Computed values

crystal & symmetry & system & method & remark & work function [eV] \\
\hline
Mg3RhAg2 & P-3m1 & (10-10) surface, 11.8 Å film & mTASK & - & 3.2 \\
(001)-oriented AsGaMg surface & C2 & d$_{slab}$ = 15.0 Å & DFT-PBEsol & doubtful: the cell's symmetry or starting geometry may have kept it from a lower structure & 3.4 \\